Simulation summary

- InGa2P2Sb (I-4m2): DFT-PBEsol lattice constant a 4.104 Å, lattice constant c 17.46 Å, density 4.945 g/cm³, mean distance to the nearest neighbour 2.466 Å, shortest distance between two atoms 2.414 Å